crystal & symmetry & functional & net magnetic moment μ [Bohr magnetons per atom] \\
\hline
Bi$_{2}$Pd & Fm$\bar{3}$m, #225 & r2SCAN+rVV10 & 0.00 \\